surface reaction hfac(ads) + H<sub>2</sub>O(ads) → Hhfac(ads) + OH(ads) on Ir(100), Hhfac: hexafluoroacetylacetone (enol), hfac: hexafluoroacetylacetonate / rev-vdW-DF2 (remark: not checked against measurements) / reaction energy E<sub>rxn</sub>, non-interacting separate adsorbates: -0.31 eV
ALD surface step Si<sub>2</sub>H<sub>6</sub>* + Br* → SiH<sub>3</sub>SiH<sub>2</sub>* + HBr* on Mo(321) with 6.3 nm⁻² of preadsorbed Br, in-plane cell area 1.11 nm² / rev-vdW-DF2 (remark: not checked against measurements; an adsorbed state may be short-lived; it may split as it lands; the layer rearranges into a higher form than its reference, and a lower one may exist) / reaction energy E<sub>rxn</sub>, non-interacting separate adsorbates: 0.84 eV
β-Si3N4(0001) with 6.0 NH2 and 6.0 NH per nm², etch step (*N)2(*NH)TiF + HCl(g) → (*N)2TiClF···*NH2 (HCl adding across the Ti-N back bond (to *NH); Ti in place of the reacting Si atom), 1.50 nm² cell / rev-vdW-DF2//r2SCAN+rVV10 (remark: not checked against measurements) / reaction energy from separated reactants to product: -0.77 eV
ALD surface step N<sub>2</sub>H<sub>4</sub>* + O* → NH<sub>2</sub>NH* + OH* on Ru(0001) with 5.9 nm⁻² of preadsorbed O, in-plane cell area 1.02 nm² / rev-vdW-DF2 (remark: not checked against measurements) / reaction energy E<sub>rxn</sub>, non-interacting separate adsorbates: -0.10 eV
the reaction CH2CH(CH2)O* → CH2CH(CH)O* + H* on Pt(111) / optB88-vdW//rev-vdW-DF2 (remark: not checked against measurements) / reaction energy E<sub>rxn</sub>, non-interacting separate adsorbates: 0.66 eV
RhO(hfac)* dissociation to RhO* + hfac* on the (100) face of rhodium, hfac: hexafluoroacetylacetonate / rev-vdW-DF2 (remark: this method puts whole depositions too far uphill) / reaction energy E<sub>rxn</sub>, non-interacting separate adsorbates: 0.24 eV
the reaction H2* + I* → HI* + H* on Sc/Si-terminated ScSi(010) (axes c < a < b) / optB88-vdW//rev-vdW-DF2 (remark: not checked against measurements) / reaction energy E<sub>rxn</sub>, non-interacting separate adsorbates: 1.91 eV
the reaction SiFI* → SiF* + I* on Si/Ti-terminated Ti5Si3(0001) / optB88-vdW//rev-vdW-DF2 (remark: not checked against measurements; the program warned about an electronic state) / reaction energy E<sub>rxn</sub>, non-interacting separate adsorbates: -0.85 eV
reaction Cu(dmap)2* → Cu(CH3N(CH3)CH2C(CH3)O)(dmap)* + H* on Al/Cu-terminated θ-CuAl2(101), dmap: 1-dimethylamino-2-propoxide / rev-vdW-DF2 (remark: this method puts whole depositions too far uphill; a bond is so stretched that an adsorbate may be little more than its pieces) / reaction energy E<sub>rxn</sub>, non-interacting separate adsorbates: 0.66 eV
the reaction Mo((CH3)3CN)2(NH)* → Mo((CH3)3CNH)((CH3)3CN)N* on Mo/N-terminated β-Mo2N(001) / r2SCAN+rVV10//rev-vdW-DF2 (remark: this method puts whole depositions too far uphill) / reaction energy E<sub>rxn</sub>, non-interacting separate adsorbates: 0.21 eV
the reaction CHCHCCC* → C2H2* + CCC* on Co/Si-terminated CoSi2(110) / RPBE//rev-vdW-DF2 (remark: not checked against measurements) / reaction energy E<sub>rxn</sub>, non-interacting separate adsorbates: 1.11 eV
otherwise adsorbate-free GaN(11-20) surface, reaction Cl* + H* → HCl(g) (recombinative desorption) at two bonded surface atoms (Ga-Cl and N-H), A = 1.14 nm² per surface cell / HSE06-D3(BJ)//r2SCAN+rVV10 (remark: not checked against measurements; other bonds change too) / ΔE to the non-interacting products (reaction energy): 2.49 eV / energy of reaction to the adsorbed products (desorption not included): 2.03 eV / E<sub>des</sub> (product): 0.46 eV
non-crystalline GeS<sub>2</sub>, reaction Ge-S + HBr → Ge-Br + H-S of one molecule with one Ge-S bond, representative scissile bond of 2.27 Å, attacked Ge center 4-fold coordinated by S, departing S 2-fold by Ge with a bond angle of 82° / PBE0-D3(BJ) on r2SCAN+rVV10 geometries (remark: the same calculation in r2SCAN+rVV10 missed its lab check on reaction energies; a learned potential made the glass) / energy of the product minus that of the free molecule plus the empty glass: -0.22 eV
reaction AlH(CH<sub>3</sub>)<sub>2</sub>I(a) + Cu(a) → AlH(CH<sub>3</sub>)I(a) + Cu(CH<sub>3</sub>)(a) on Al/Cu-terminated (001) η2-CuAl (axis setting b < c < a) / optB88-vdW//rev-vdW-DF2 (remark: this method puts whole depositions too far uphill) / reaction energy E<sub>rxn</sub>, non-interacting separate adsorbates: -0.42 eV
otherwise H-covered Ge(001) with a (2×1) reconstruction, reaction SiH3* + H* → SiH2* + H2(g) (elimination from an adsorbed fragment; the group's H leaves with the other site's H) at neighbouring atoms of two dimers in one row (Ge-SiH3 and Ge-H), A = 2.56 nm² per surface cell / HSE06-D3(BJ)//r2SCAN+rVV10 (remark: not checked against measurements) / ΔE to the non-interacting products (reaction energy): 1.14 eV / energy of reaction to the adsorbed products (desorption not included): 1.05 eV
splitting of surface-bound CH<sub>3</sub>CN into surface-bound CH<sub>2</sub>CN and one hydrogen adatom on the nickel/silicon-terminated (010) face of NiSi (b the shortest axis, c the longest) / r2SCAN+rVV10//rev-vdW-DF2 (remark: not checked against measurements) / reaction energy E<sub>rxn</sub>, non-interacting separate adsorbates: 0.03 eV
splitting of chemisorbed CH<sub>3</sub>CH<sub>2</sub>CHC into adsorbed CH<sub>3</sub>CHCHC and a hydrogen adatom on Al-terminated Ni<sub>2</sub>Al<sub>3</sub>(10-11) / r2SCAN+rVV10//rev-vdW-DF2 (remark: not checked against measurements) / reaction energy E<sub>rxn</sub>, non-interacting separate adsorbates: 0.06 eV
reaction AlH(N(CH3)2)2* → AlH(N(CH3)2)* + N(CH3)2* on Al-terminated NiAl(100) / r2SCAN+rVV10//rev-vdW-DF2 (remark: this method puts whole depositions too far uphill) / reaction energy E<sub>rxn</sub>, non-interacting separate adsorbates: 0.00 eV
hydroxylated α-Al2O3(0001), with 15.3 bridging OH per nm², reaction O-H* + O-Hf(OH)3* → (O)2Hf(OH)2* + H2O (condensation; following O-H* + HfCl4 → O-HfCl3* + HCl and then O-HfCl3* + H2O → O-HfCl2(OH)* + HCl and then O-HfCl2(OH)* + H2O → O-HfCl(OH)2* + HCl and then O-HfCl(OH)2* + H2O → O-Hf(OH)3* + HCl; the grafted Hf is bonded to one O and two OH of the surface), 1.37 nm² cell / RPBE//r2SCAN+rVV10 (remark: not checked against measurements) / reaction energy to infinitely separated products (best site among those sampled): 0.68 eV
bond-switching model of amorphous SiO<sub>2</sub> at normal density, reaction Si-O + HCl → Si-Cl + H-O of one molecule with one Si-O bond, representative scissile bond of 1.62 Å, attacked Si center 4-fold coordinated by O, departing O 2-fold by Si with a bond angle of 127° / r2SCAN on r2SCAN+rVV10 geometries (remark: the same calculation in r2SCAN+rVV10 missed its lab check on reaction energies; the glass is a bond-switching model) / energy of the product minus that of the free molecule plus the empty glass: 1.35 eV
silicon (100) surface in the 2×1 reconstruction with one hydrogen atom at each end of every dimer, etch step H2O2(g) → H2O (near the surface, with no covalent bond to it) + O (on the site's neighbour Si and a further Si), with the surface's Si-Si and As-Si parted (the first reaction of H2O2 near the Si-Si back bond of (*Si)2(*SiH)SiH; doped with As; As in place of a subsurface Si, two bonds from the site), simulation cell of 1.18 nm² / RPBE//r2SCAN+rVV10 (remark: not checked against measurements; a state is metallic, and so sensitive to the k-mesh; for very heavy doping, and the dopant's effect is uncertain by about 0.1 eV) / reaction energy from separated reactants to product: -3.56 eV
PF* scission into F* + P* over mixed Mo/Si-terminated MoSi<sub>2</sub>(110) in its tetragonal structure / r2SCAN+rVV10//rev-vdW-DF2 (remark: not checked against measurements) / reaction energy E<sub>rxn</sub>, non-interacting separate adsorbates: -1.42 eV
the reaction cyclo[CCCHCHCHCH]* → cyclo[CCCCHCHCH]* + H* on Si-terminated tetragonal WSi2(112) precovered with 14.5 Si per nm², 1.24 nm² cell / optB88-vdW//rev-vdW-DF2 (remark: not checked against measurements; the surface itself rearranges; an adsorbed state may be short-lived; the layer rearranges into a lower form than its reference; the search may have missed a lower arrangement of the layer) / reaction energy E<sub>rxn</sub>, non-interacting separate adsorbates: 0.33 eV
Si<sub>3</sub>H<sub>8</sub>(a) → SiH<sub>3</sub>SiH<sub>2</sub>SiH<sub>2</sub>(a) + H(a) on Si-terminated Mo<sub>3</sub>Si(110) predosed to a coverage of 5.9 I atoms/nm², in-plane cell area 1.35 nm² / RPBE//rev-vdW-DF2 (remark: not checked against measurements; it may split as it lands) / reaction energy E<sub>rxn</sub>, non-interacting separate adsorbates: 1.26 eV